rutile (titanium(IV) oxide), Fe<sub>Ti</sub>, charge 0, spin 2, about D2h symmetry, nucleus: Ti with 6 O at 1.93 to 1.99 Å, 2.9 Å from the atom with the most spin, mean of 2 alike
functional: HSE06 hybrid DFT
remark: hardly checked against measurements for such a metal
smallest-magnitude principal value of the ⁴⁷Ti hyperfine tensor: -1.50 MHz
principal value of A(⁴⁷Ti) with the second-largest magnitude: -1.72 MHz
largest-magnitude principal value of the ⁴⁷Ti hyperfine tensor: -2.53 MHz
core-polarization (CP) term of the ⁴⁷Ti contact hyperfine interaction: 0.11 MHz

PtSi [Pnma], free-standing 0.74 nm diameter [100] nanowire, 16 atoms per repeat, as Pt8Si8, 300 K, current along the wire
functional: PBEsol + non-self-consistent spin-orbit coupling on rescaled r2SCAN geometries
remark: not checked against measurements; partly reconstructed from the ideal cut; gapped, so only thermal carriers conduct and the value is very unsure
Sharvin conductance: 0.818 G₀
area-specific ballistic conductance G<sub>bal</sub>/A: 0.149 ×10¹⁵ S/m²
specific ballistic conductance (G/A) divided by its bulk value: 0.330
electrical conductivity normalized to the bulk value for the same constant relaxation time: 0.0734

an isolated pair of neutral Si and Rb atoms, lowest electronic state found, spin-unrestricted
functional: scalar-relativistic MP2
remark: unlike r2SCAN's
net unpaired electron count at an internuclear distance of 0.45 Å: 1
net unpaired electron count at an internuclear distance of 1 Å: 1

Ir(111) with adsorbed C<sub>6</sub>H<sub>6</sub>
functional: detailed balance with unit sticking on r2SCAN+rVV10//rev-vdW-DF2
remark: the same calculation in rev-vdW-DF2 missed its lab check on binding energies
log10 k<sub>des</sub>(200 °C) in s⁻¹: -10.8
log10 k<sub>des</sub>(300 °C) in s⁻¹: -5.8
log10 k<sub>des</sub>(400 °C) in s⁻¹: -2.3

amorphous In-Ga-O with In:Ga = 1:5, Ga atom (bonded to 4 O; 3.25 Å from the defect) at an O vacancy holding two H (charge 0; as two H on metals; the missing O was bonded to 3 Ga; nearest metals Ga at 2.0 Å, Ga at 2.0 Å, Ga at 2.5 Å, Ga at 3.2 Å and Ga at 3.6 Å)
functional: r2SCAN meta-GGA
remark: such values missed their lab check; a learned potential made the glass
C_Q (e²qQ/h) of ⁷¹Ga: 13.9 MHz
asymmetry parameter of the nuclear quadrupole interaction: 0.19

amorphous HfO<sub>2</sub> surface with an OH density of 6.7 nm⁻², reaction C6H11O* + H2 → C6H12O + H* at a full inhibitor layer of 3-hexyne (bound by hexyne + H* → C6H11*; 2.5 per nm²), 1.19 nm² cell
functional: r2SCAN+rVV10
remark: one patch of a glass that a learned potential made; the reference surface relaxed to a lower form
Bader atomic charge of the Hf atom taking part in the reaction, at the transition state: 2.68 e
Bader atomic charge of the O atom taking part in the reaction, at the transition state: -1.24 e

β-Si3N4 [P63/m], Se on N's site, on the N site with 3 Si neighbours at a mean 1.73 Å, net spin 1 μB at charge +2 and 0 μB at charge +1, in a metastable form at charge +1
functional: HSE06 hybrid DFT
remark: such energies were too low in their lab check
photon energy of vertical emission on electron capture at charge +2, if radiative: 4.60 eV
optical ionization energy (vertical) for hole detrapping from charge +2: 1.16 eV

WF<sub>6</sub> on the bare rhodium (111) surface, coverage 1.01 per nm², intact
functional: vdW-DF2
remark: the same calculation in r2SCAN+rVV10 missed its lab check
binding energy to the surface (negative if bound): 0.09 eV

4H-carborundum, B<sub>Si</sub>-C<sub>i</sub> pair, 4H polytype, charge -1, on the Si site with 4 C at 1.88 to 1.89 Å
functional: r2SCAN meta-GGA
remark: such values missed their lab check
initial-state Si 2p core-level shift (CLS) in binding energy vs. pristine bulk, mean over 2 atoms 3.1 Å from the defect centre: -0.49 eV
initial-state Si 2p core-level shift (CLS) in binding energy vs. pristine bulk, mean over 2 atoms 3.2 Å from the defect centre: -0.57 eV
initial-state Si 2p core-level shift (CLS) in binding energy vs. pristine bulk, mean over 2 atoms 3.3 Å from the defect centre: -0.34 eV
initial-state ΔBE(C 1s) vs. defect-free crystal (single atom at r = 3.5 Å from defect center): -0.63 eV
initial-state C 1s core-level shift (CLS) in binding energy vs. pristine bulk, mean over 2 atoms 4.6 Å from the defect centre: -0.53 eV

bare W(110) substrate, ordered monolayer of the alcohol C18H38O (R-OH → RO* + ½ H2, R = octadecyl), 3.54 molecules per nm², 1 per cell
functional: r2SCAN+rVV10 on rev-vdW-DF2 geometries
remark: this kind of calculation missed its lab check; such changes were mostly too negative
work function shift relative to the uncoated surface: -2.06 eV

amorphous mixed oxide of indium, gallium and zinc in the atomic proportions 1:2:1, Ga atom (bonded to 4 O; 2.38 Å from the defect) at interstitial H (charge +1; as a hydroxyl; nearest metals Ga at 2.4 Å, Ga at 2.4 Å, Zn at 2.4 Å, Ga at 2.7 Å and Zn at 2.8 Å)
functional: r2SCAN meta-GGA
remark: not checked against measurements; a learned potential made the glass; without the cell's charged background, about 0.2 eV higher per unit of positive charge; with the core hole its sign may differ
initial-state Ga 1s core-level binding energy shift relative to the Ga average in the defect-free film: 0.17 eV
initial-state gallium 1s core-electron binding energy minus that of the same atom without the defect: 0.31 eV

gaseous BrCN, name: cyanogen bromide
functional: ωB97M-V//ωB97X-D3(BJ)
Br 4p character of the excess-electron orbital in the relaxed anion: 52 %
C 2s character of the excess-electron orbital in the relaxed anion: 24 %
C 2p character of the excess-electron orbital in the relaxed anion: 13 %
N 2p character of the excess-electron orbital in the relaxed anion: 4 %
excess-electron orbital weight outside the occupied free-atom shells (relaxed anion): 5 %
root-mean-square orbital radius r<sub>rms</sub> of the excess electron (relaxed anion): 1.8 Å

polar orthorhombic (Pca21) ZrO2 with In on 6.25% of the cation sites and compensating vacancies on 1.56% of the O sites, (111) film at 0% biaxial strain, one quasi-random Zr30In2O63 cell
functional: DFT-LDA
remark: not checked against measurements
⟨ε^S⟩, static relative permittivity: 24.3
κ along the surface normal of the film (static, fixed strain): 24.1
average high-frequency dielectric constant ε<sub>∞</sub>: 5.44
ε<sub>11</sub>^S (static, a = long axis): 20.8
ε<sub>22</sub>^S (static): 25.7
static k value along the polar c axis at fixed strain: 26.3

methylated amorphous SiO2 (a model of SiOCH), with 2.8 Si-CH3 and 1.4 OH per nm², RuO4 adsorbed on a full inhibitor layer of HCOOH (bound by HCOOH + OH* → CHO2* + H2O; 1.4 per nm²), 1.45 nm² cell
functional: transition-state theory on r2SCAN+rVV10
remark: not checked against measurements; one patch of a glass that a learned potential made; the slab may have a lower form; with estimated vibrations
Arrhenius desorption activation energy of the intact molecule at 250 °C: 0.44 eV
log10 of the prefactor of molecular desorption in s⁻¹ at 250 °C: 15.4
decadic logarithm of the molecular desorption rate constant in s⁻¹ at 150 °C: 10.1
decadic logarithm of the molecular desorption rate constant in s⁻¹ at 250 °C: 11.1
decadic logarithm of the molecular desorption rate constant in s⁻¹ at 350 °C: 11.8

monoclinic (P21/c) HfO2 with Te on 3.12% of the cation sites, stress-free, one quasi-random Hf31TeO64 cell
functional: r2SCAN+rVV10
remark: not checked against measurements
short lattice constant of the pseudocubic cell: 5.103 Å
second-longest pseudocubic lattice parameter: 5.185 Å
longest pseudocubic lattice constant: 5.281 Å

amorphous InGaZnO4 of low density (5.53 g/cm³), In atom (bonded to 5 O and 1 H; to 6 O without the defect; 1.92 Å from the defect) at an O vacancy holding two H (charge 0; as two H on metals; the missing O was bonded to 2 In and 1 Zn; nearest metals In at 2.0 Å, Zn at 2.1 Å, In at 2.1 Å, Zn at 3.6 Å and Zn at 3.6 Å)
functional: r2SCAN meta-GGA
remark: such values missed their lab check, which had only other elements; a learned potential made the glass
¹¹⁵In NMR quadrupolar coupling parameter C_Q: -125 MHz
asymmetry parameter of the nuclear quadrupole interaction: 0.67

gas-phase reaction Ga(OEt)3 + HF → GaF(OEt)2 + EtOH
functional: PBE0-D3(BJ)
remark: not checked against measurements
reaction enthalpy at 298 K: -23.8 kJ/mol
molar reaction entropy Δ_rS_m at 298 K and 1 bar: 37 J/(mol K)

interstitially incorporated Ru in amorphous Zr<sub>2</sub>Al<sub>2</sub>O<sub>7</sub>, charge 0, mean over cells
functional: DD-PBE0 on r2SCAN geometries
remark: not checked against measurements; a learned potential made the glass
activation barrier for moving 10 Å from the ground-state site: 2.59 eV

F interstitial in amorphous In-Zn-O (In:Zn = 1:3), at a site where it rests at charge -1 as a fluoride ion, with F bonded to Zn at 2.03 Å, Zn at 2.07 Å, Fermi level at the conduction band minimum, against ½F2
functional: r2SCAN meta-GGA
remark: a learned potential made the glass; not checked against measurements; one site in one model
formation energy at charge -1: -2.72 eV

amorphous Ga-Zn-O with Ga:Zn = 5:1, O atom (bonded to 3 Ga; 2.56 Å from the defect) at an O vacancy holding two H (charge 0; as two H on metals; the missing O was bonded to 2 Ga and 2 Zn; nearest metals Zn at 1.8 Å, Ga at 2.0 Å, Ga at 2.1 Å, Zn at 2.3 Å and Ga at 3.3 Å)
functional: LAK on r2SCAN geometries
remark: such values missed their lab check; a learned potential made the glass
¹⁷O quadrupolar coupling constant C_Q: 5.60 MHz

gaseous Ir(CO)(PF3), name: carbonyl(trifluorophosphine)iridium
functional: ωB97M-V//ωB97X-D3(BJ)
contribution of iridium 5d atomic orbitals to the molecular orbital that loses an electron on vertical ionization: 52 %
contribution of iridium 6s atomic orbitals to the molecular orbital that loses an electron on vertical ionization: 44 %
rms radius of the orbital vacated by ionization without geometry relaxation: 1.5 Å

pair of neutral V and Ru atoms in vacuum, lowest electronic state found, spin-unrestricted
functional: scalar-relativistic r2SCAN
⟨S^2⟩ at 0.6 Å separation: 3.76
⟨S^2⟩ at 0.7 Å separation: 0.77
⟨S^2⟩ at 0.8 Å separation: 0.77
⟨S^2⟩ at 0.9 Å separation: 0.78
⟨S^2⟩ at 1 Å separation: 0.78
⟨S^2⟩ at 1.1 Å separation: 0.80

Cp adsorbed on Al-terminated θ-CuAl2(001) precovered with 10.9 Al per nm², 1.46 nm² cell
functional: rev-vdW-DF2
Bader net charge Q<sub>ads</sub>: -0.77 e
ΔWF on adsorption: -0.28 eV
ω<sub>max</sub> of the adsorbate (harmonic): 3138 cm^-1

In3 cluster on Cu(100), lowest form found, unreacted with the surface
functional: RPBE
remark: the same calculation in r2SCAN+rVV10 missed its lab check
binding energy per atom relative to isolated adatoms (positive = bound): -0.01 eV
binding energy of one atom to the rest of the adsorbed cluster, relative to an isolated adatom (positive if bound): -0.03 eV
E<sub>b</sub>/n relative to isolated gas-phase atoms (positive = bound): 2.28 eV